| Formula | Symmetry | Case | Method | Remark | Result |
|---|---|---|---|---|---|
| chopinite Mg3(PO4)2 | - | holes | r²SCAN+SOC | The holes are so heavy that they may hop rather than move in bands, which the calculation assumes | thermoelectric power (TEP) at room temperature with doping of 1e+18 per cubic centimetre 800 μV K⁻¹; thermoelectric power (TEP) at room temperature with doping of 1e+19 per cubic centimetre 602 μV K⁻¹; thermoelectric power (TEP) at room temperature with doping of 1e+20 per cubic centimetre 403 μV K⁻¹; thermoelectric power (TEP) at room temperature with doping of 1e+21 per cubic centimetre 204 μV K⁻¹ |
| Ba4As2S | I-42d | electrons | r²SCAN+SOC | - | thermoelectric power (TEP) at room temperature with doping of 1e+18 per cubic centimetre -500 μV K⁻¹; thermoelectric power (TEP) at room temperature with doping of 1e+19 per cubic centimetre -305 μV K⁻¹; thermoelectric power (TEP) at room temperature with doping of 1e+20 per cubic centimetre -130 μV K⁻¹; thermoelectric power (TEP) at room temperature with doping of 1e+21 per cubic centimetre -32 μV K⁻¹ |
| Sr2VN3 | C2/c | conduction-band electrons | r²SCAN+SOC | - | thermoelectric power (TEP) at room temperature with doping of 1e+18 per cubic centimetre -522 μV K⁻¹; thermoelectric power (TEP) at room temperature with doping of 1e+19 per cubic centimetre -326 μV K⁻¹; thermoelectric power (TEP) at room temperature with doping of 1e+20 per cubic centimetre -148 μV K⁻¹; thermoelectric power (TEP) at room temperature with doping of 1e+21 per cubic centimetre -43 μV K⁻¹ |
| cubic perovskite RbPbF3 | Pm-3m | holes | r²SCAN+SOC | - | thermoelectric power (TEP) at room temperature with doping of 1e+18 per cubic centimetre 355 μV K⁻¹; thermoelectric power (TEP) at room temperature with doping of 1e+19 per cubic centimetre 170 μV K⁻¹; thermoelectric power (TEP) at room temperature with doping of 1e+20 per cubic centimetre 50 μV K⁻¹ |
| YZnPO | R-3m | conduction-band electrons | HSE06+SOC | - | thermoelectric power (TEP) at room temperature with doping of 1e+18 per cubic centimetre -562 μV K⁻¹; thermoelectric power (TEP) at room temperature with doping of 1e+19 per cubic centimetre -371 μV K⁻¹; thermoelectric power (TEP) at room temperature with doping of 1e+20 per cubic centimetre -207 μV K⁻¹; thermoelectric power (TEP) at room temperature with doping of 1e+21 per cubic centimetre -69 μV K⁻¹ |
| TiSnS3 | Pnma | conduction-band electrons | HSE06+SOC | - | thermoelectric power (TEP) at room temperature with doping of 1e+18 per cubic centimetre -614 μV K⁻¹; thermoelectric power (TEP) at room temperature with doping of 1e+19 per cubic centimetre -416 μV K⁻¹; thermoelectric power (TEP) at room temperature with doping of 1e+20 per cubic centimetre -222 μV K⁻¹; thermoelectric power (TEP) at room temperature with doping of 1e+21 per cubic centimetre -59 μV K⁻¹ |
| MgPt(BO3)2 | R-3 | holes | HSE06+SOC | - | thermoelectric power (TEP) at room temperature with doping of 1e+18 per cubic centimetre 745 μV K⁻¹; thermoelectric power (TEP) at room temperature with doping of 1e+19 per cubic centimetre 547 μV K⁻¹; thermoelectric power (TEP) at room temperature with doping of 1e+20 per cubic centimetre 350 μV K⁻¹; thermoelectric power (TEP) at room temperature with doping of 1e+21 per cubic centimetre 160 μV K⁻¹ |
| AuGaO2 | R-3m | conduction-band electrons | HSE06+SOC | - | thermoelectric power (TEP) at room temperature with doping of 1e+18 per cubic centimetre -389 μV K⁻¹; thermoelectric power (TEP) at room temperature with doping of 1e+19 per cubic centimetre -200 μV K⁻¹; thermoelectric power (TEP) at room temperature with doping of 1e+20 per cubic centimetre -62 μV K⁻¹ |
| Pb2(HF2)(PF6)F2 | P-1 | holes | HSE06+SOC | - | thermoelectric power (TEP) at room temperature with doping of 1e+18 per cubic centimetre 666 μV K⁻¹; thermoelectric power (TEP) at room temperature with doping of 1e+19 per cubic centimetre 468 μV K⁻¹; thermoelectric power (TEP) at room temperature with doping of 1e+20 per cubic centimetre 273 μV K⁻¹; thermoelectric power (TEP) at room temperature with doping of 1e+21 per cubic centimetre 104 μV K⁻¹ |
| HoAl3 | Pm-3m | electrons | r²SCAN+SOC | The undoped crystal's own electrons and holes change the coefficient by 10 μV/K or more up to 10²¹ per cm³ at 300 K, up to 10²¹ at 600 K and up to 10²¹ at 900 K, and the second set's often at heavier doping and lower temperature too. Those values hang on the overlap, and on giving electrons and holes the same relaxation time. r2SCAN can close a real gap. In the DFT code and without spin-orbit coupling, HSE06 gives these bands no gap | thermoelectric power (TEP) at room temperature with doping of 1e+18 per cubic centimetre 0 μV K⁻¹; thermoelectric power (TEP) at room temperature with doping of 1e+19 per cubic centimetre 0 μV K⁻¹; thermoelectric power (TEP) at room temperature with doping of 1e+20 per cubic centimetre 0 μV K⁻¹; thermoelectric power (TEP) at room temperature with doping of 1e+21 per cubic centimetre 0 μV K⁻¹ |
| SrTaSbO6 | P-31c | holes | HSE06+SOC | The holes are so heavy that they may hop rather than move in bands, which the calculation assumes | thermoelectric power (TEP) at room temperature with doping of 1e+18 per cubic centimetre 796 μV K⁻¹; thermoelectric power (TEP) at room temperature with doping of 1e+19 per cubic centimetre 598 μV K⁻¹; thermoelectric power (TEP) at room temperature with doping of 1e+20 per cubic centimetre 400 μV K⁻¹; thermoelectric power (TEP) at room temperature with doping of 1e+21 per cubic centimetre 208 μV K⁻¹ |
| Y2AgP2O | C2/m | holes | r²SCAN+SOC | The undoped crystal's own electrons and holes change the coefficient by 10 μV/K or more up to 10¹⁹ per cm³ at 300 K, up to 10²⁰ at 600 K and up to 10²⁰ at 900 K, and the second set's often at heavier doping and lower temperature too. Those values, of which some even have their sign reversed, hang on the gap, and on giving electrons and holes the same relaxation time. r2SCAN usually makes a gap too narrow. HSE06 gives these bands a gap of 0.35 eV | thermoelectric power (TEP) at room temperature with doping of 1e+18 per cubic centimetre 69 μV K⁻¹; thermoelectric power (TEP) at room temperature with doping of 1e+19 per cubic centimetre 273 μV K⁻¹; thermoelectric power (TEP) at room temperature with doping of 1e+20 per cubic centimetre 129 μV K⁻¹; thermoelectric power (TEP) at room temperature with doping of 1e+21 per cubic centimetre 30 μV K⁻¹ |